First-principles data

* Hg2P3Cl (C2/c): r²SCAN shifted to the HSE06 gap theoretical E_onset − E_g 0.53 eV, optical absorption edge at 10 μm⁻¹ (direct transitions only) 2.44 eV, α_direct at λ = 589 nm 0.00 per μm, η_max of an ideal 0.5 μm thick solar cell (direct transitions only) 12.2 %
* C15H10BBrF2N2 (P-1): r²SCAN+rVV10 shifted to the HSE06 gap theoretical E_onset − E_g 0.00 eV, optical absorption edge at 10 μm⁻¹ (direct transitions only) 2.32 eV, α_direct at λ = 589 nm 0.00 per μm, η_max of an ideal 0.5 μm thick solar cell (direct transitions only) 17.1 %
* potassium silver plutonium sulfide K2Ag2PuS4 (C2/m): r²SCAN shifted to the HSE06 gap theoretical E_onset − E_g 0.29 eV, optical absorption edge at 10 μm⁻¹ (direct transitions only) 1.59 eV, α_direct at λ = 589 nm 12 per μm, η_max of an ideal 0.5 μm thick solar cell (direct transitions only) 24.8 %
* gallium chromium vanadium selenide GaCrV3Se8 (R3m): r²SCAN shifted to the HSE06 gap theoretical E_onset − E_g 0.03 eV, optical absorption edge at 10 μm⁻¹ (direct transitions only) 0.98 eV, α_direct at λ = 589 nm 45 per μm, η_max of an ideal 0.5 μm thick solar cell (direct transitions only) 17.5 %
* barium silver gold selenide BaAgAuSe2 (Cmme): r²SCAN+rVV10 shifted to the HSE06 gap theoretical E_onset − E_g 0.59 eV, optical absorption edge at 10 μm⁻¹ (direct transitions only) 2.66 eV, α_direct at λ = 589 nm 4.2 per μm, η_max of an ideal 0.5 μm thick solar cell (direct transitions only) 21.7 %
* indium monotelluride (P6_3/mmc): r²SCAN+rVV10 shifted to the HSE06 gap theoretical E_onset − E_g 0.31 eV, optical absorption edge at 10 μm⁻¹ (direct transitions only) 2.61 eV, α_direct at λ = 589 nm 2.5 per μm, η_max of an ideal 0.5 μm thick solar cell (direct transitions only) 22.7 %
* cadmium oxide Cd3O2 (Cc): r²SCAN shifted to the HSE06 gap theoretical E_onset − E_g 0.28 eV, optical absorption edge at 10 μm⁻¹ (direct transitions only) 1.74 eV, η_max of an ideal 0.5 μm thick solar cell (direct transitions only) 23.6 %
* cadmium telluride (P6_3/m): r²SCAN+rVV10 shifted to the HSE06 gap theoretical E_onset − E_g 0.10 eV, optical absorption edge at 10 μm⁻¹ (direct transitions only) 2.69 eV, α_direct at λ = 589 nm 4.3 per μm, η_max of an ideal 0.5 μm thick solar cell (direct transitions only) 25.2 %
* cesium promethium hafnium telluride Cs2Pm2HfTe6 (C2/m): r²SCAN+rVV10 shifted to the HSE06 gap (remark: 4f levels left out) theoretical E_onset − E_g 0.72 eV, optical absorption edge at 10 μm⁻¹ (direct transitions only) 2.34 eV, α_direct at λ = 589 nm 0.00 per μm, η_max of an ideal 0.5 μm thick solar cell (direct transitions only) 11.5 %
* cesium beryllium chromium sulfide Cs2BeCrS4 (Fddd): r²SCAN+rVV10 shifted to the HSE06 gap theoretical E_onset − E_g 0.28 eV, optical absorption edge at 10 μm⁻¹ (direct transitions only) 2.66 eV, α_direct at λ = 589 nm 0.00 per μm, η_max of an ideal 0.5 μm thick solar cell (direct transitions only) 12.4 %
* thallium cerium sulfide Tl4Ce3S8 (R-3m): r²SCAN+rVV10 shifted to the HSE06 gap theoretical E_onset − E_g 0.09 eV, optical absorption edge at 10 μm⁻¹ (direct transitions only) 1.99 eV, α_direct at λ = 589 nm 12 per μm, η_max of an ideal 0.5 μm thick solar cell (direct transitions only) 26.9 %
* magnesium indium fluoride MgIn2F4 (C2/c): r²SCAN shifted to the HSE06 gap theoretical E_onset − E_g 0.49 eV, optical absorption edge at 10 μm⁻¹ (direct transitions only) 2.80 eV, α_direct at λ = 589 nm 0.14 per μm, η_max of an ideal 0.5 μm thick solar cell (direct transitions only) 13.4 %
* lead indium sulfide Pb6In10S21 (C2/m): r²SCAN shifted to the HSE06 gap theoretical E_onset − E_g 0.25 eV, optical absorption edge at 10 μm⁻¹ (direct transitions only) 2.62 eV, α_direct at λ = 589 nm 1.9 per μm, η_max of an ideal 0.5 μm thick solar cell (direct transitions only) 20.8 %
* Eu2GeSe4 (P2_1/m): r²SCAN+rVV10 shifted to the HSE06 gap theoretical E_onset − E_g 0.12 eV, optical absorption edge at 10 μm⁻¹ (direct transitions only) 1.74 eV, α_direct at λ = 589 nm 28 per μm, η_max of an ideal 0.5 μm thick solar cell (direct transitions only) 27.5 %
* Na2Re3S6 (C2/c): r²SCAN shifted to the HSE06 gap theoretical E_onset − E_g 0.19 eV, optical absorption edge at 10 μm⁻¹ (direct transitions only) 2.85 eV, α_direct at λ = 589 nm 0.00 per μm, η_max of an ideal 0.5 μm thick solar cell (direct transitions only) 11.8 %
* NiV3O8 (P1): r²SCAN+U shifted to the HSE06 gap theoretical E_onset − E_g 0.29 eV, optical absorption edge at 10 μm⁻¹ (direct transitions only) 2.56 eV, α_direct at λ = 589 nm 0.00 per μm, η_max of an ideal 0.5 μm thick solar cell (direct transitions only) 13.2 %